First-principles data

According to r2SCAN, Ru3Mo3Al2 (space group R32, rhombohedral) has a mean density of states in a window of roughly ±0.2 eV centred on E_F of 0.738 states/eV per atom. According to HSE06, Cd2HgMgSSe3 (space group Pm, monoclinic) has a calculated E_gap of 1.5 eV. At the rVV10 level, Mo3Se3S2Te (space group P1, triclinic) (remark: doubtful) shows an average electron effective mass of 0.73 mₑ. At the PET-OMAD-S (machine-learned potential) level, Sc2In2AlN5 (space group R3m, rhombohedral) (at 4 GPa) shows a cell volume per atom of 11 Å3/atom. At the HSE06 level, BaRaPd2O6 (space group P3m1, trigonal) (remark: without LO-TO splitting) shows a top zone-centre optical mode of 630 cm^-1. According to r2SCAN, SrTeF6 (space group C2/m, monoclinic) (remark: doubtful) has an average electron effective mass of 1.19 mₑ. According to PBEsol, Rb3K2AgO2Te (space group P-4m2, tetragonal) has an E_f of -1.0 eV/atom. At the WC level, YLaCu (space group Cmcm, orthorhombic) shows an E_f of 0.0 eV/atom. According to MACE-MPA-0 (machine-learned potential), BaAg2MoS4 (space group I222) (remark: not the ground state; doubtful: it relaxed to a cell whose proportions differ from the given one's by over 8%; without LO-TO splitting) has a top zone-centre optical mode of 300 cm^-1. At the r²SCAN+SOC level, In2Al2SbAs3 (space group P-4m2, tetragonal) (-1.5% uniaxial strain along [001]) shows a strain energy per atom of 1.075 meV/atom and a uniaxial stress (tension positive) of -0.833 GPa. According to HSE06, MgHfAu2 (space group Fm-3m, cubic) (remark: without LO-TO splitting) has a top zone-centre optical mode of 238 cm^-1. At the SCAN level, Cs2SrSn2S4 (space group C2/m, monoclinic) (remark: doubtful: it includes the strain energy of another functional's geometry) shows an E_f of -1.3 eV/atom. According to PET-MAD-S 1.6 (machine-learned potential), BaMg2O3 (space group Immm, orthorhombic) (at 12 GPa) has a cell volume per atom of 12 Å3/atom. According to HSE12s, ordered Ge1.5Si1.5C (space group Pmm2, orthorhombic) has a calculated E_gap of 0.3 eV. At the HSE06 level, NbW2Mo9 (space group Immm) shows a calculated E_gap of 0.0 eV. According to HSE06, MgCd3S3Se (space group P3m1, trigonal) (at 4 GPa) has a min. optical phonon freq. at Γ (imag. as negative) of 29.87 cm^-1. According to CAM-B3LYP+SOC, Al2In2AsSb3 (space group C2) has a calculated E_gap of 3.2 eV. According to r²SCAN+D3(BJ), dicesium telluride (space group Pnma, orthorhombic) has an ε_∞ (isotropic average) of 3.792 and a direction-averaged n(0) of 1.947. At the r2SCAN level, Cu2CaSiS3Se (space group Cm, monoclinic) shows an average electron effective mass of 0.38 mₑ. At the rVV10 level, SnFBr (space group C2/m, monoclinic) (at 2 GPa) (remark: without LO-TO splitting) shows a top zone-centre optical mode of 258 cm^-1. At the LDA level, Hg2Zn3S4Se (space group Imm2, orthorhombic) shows a cell volume per atom of 22 Å3/atom. According to PBEsol, GaHBr (space group C2/m, monoclinic) (remark: without LO-TO splitting) has a top zone-centre optical mode of 4149 cm^-1. According to r2SCAN, RbZnAlBr6 (space group P312, trigonal) has an ε(0) of 7. At the PBEsol level, Rb2Li2GeO4 (space group C2/m, monoclinic) shows a hole eff. mass (directional harmonic avg.) of 1.920 mₑ, a G_H of 42.52 GPa, a Hill-averaged Young's modulus of 106.6 GPa, a ν_VRH of 0.253 and a v_L (polycrystal) of 5.167 km s⁻¹.